Computed values

## RhTi (space group #51)
r²SCAN results
density: 8.508 g/cm³
mean distance to the nearest neighbour: 2.611 Å
lattice constant a: 13.32 Å
lattice constant b: 2.962 Å
lattice constant c: 4.475 Å
mean distance from the Ti site to its 12 nearest neighbours: 2.789 Å
measured: RhTi (phase not stated): density 8.31 g/cm³

## PbAu$_2$Ag (space group #36)
r²SCAN results
remark: doubtful: it relaxed to a cell whose proportions differ from the given one's by over 8%
volume: 21 Å³/atom